First-principles data

## PtNi4CuAl6 (space group P4mm), V_{Ni}^{0} (site 2 of 4), 24 atoms per supercell, pure elements as reference
MACE-MPA-0 (machine-learned potential) results
E_f: 1.4 eV

## GaAl2PSb2 (space group P3m1), neutral P-on-Sb antisite (next to 3 Al and 1 Ga), 54-atom cell, from the pure elements
DFT (r2SCAN) results
E_f: -0.8 eV